## Cu11Al (P-62m)
BEEF-vdW results
remark: doubtful: it includes the strain energy of another functional's geometry
enthalpy of formation: 0.0 eV per atom